Computed values

EuRhGaGe [Pnma] / r2SCAN / bulk modulus 71 GPa
Na2Zn2TeO6 [C222_1] / r2SCAN / bulk modulus 88 GPa
PtCu [P-6m2] / r2SCAN / bulk modulus 217 GPa
Zr3AlN [Cmcm] / r2SCAN / bulk modulus 146 GPa
Li3Cu [Fm-3m] / PBEsol / bulk modulus 28 GPa
Li2IrGa6As7 [C2] / r2SCAN+rVV10 / bulk modulus 66 GPa
Cs2BaHf2O6 [I4/mmm] / r2SCAN / bulk modulus 60 GPa
ordered Hg0.25Zn0.75 [P6_3/mmc] / r2SCAN / bulk modulus 62 GPa
Ni3Al4O9 [C2/m] / r2SCAN / bulk modulus 208 GPa
spinel MnTi2O4 / r2SCAN / bulk modulus 176 GPa
Sr2Pb2TeSe3 [I4/mmm] / r2SCAN+rVV10 / bulk modulus 48 GPa
Ni6IrIn [Fm-3m] / r2SCAN / bulk modulus 207 GPa
Nb7MoN12 [Pm] / r2SCAN / bulk modulus 325 GPa
Ca2PaN3 [C2/c] / r2SCAN / bulk modulus 131 GPa
Zn2BeTe3 [Cc] / r2SCAN+rVV10 / bulk modulus 55 GPa
Pt7Ag5B2 [P31m] / r2SCAN / bulk modulus 181 GPa
CaNdNiTaO6 [P2_1] / r2SCAN+U / bulk modulus 168 GPa
Ca3MgCdO5 [Cm] / r2SCAN / bulk modulus 126 GPa
LiNi3Al2 [P-3m1] / r2SCAN / bulk modulus 140 GPa
La2Pt5B2 [P4/mmm] / r2SCAN / bulk modulus 125 GPa
MgAl2O4 spinel [Fd-3m] / r2SCAN+rVV10 / bulk modulus 203 GPa [lab value: bulk modulus = 196 GPa (spinel, from measured single-crystal elastic constants)]
Nb6O [C2/m] / r2SCAN / bulk modulus 198 GPa
MnSb2O4 [P42/mbc] / r2SCAN+U / bulk modulus 47 GPa
Cd2SiAs2Br2 [I-42d] / r2SCAN+rVV10 / bulk modulus 37 GPa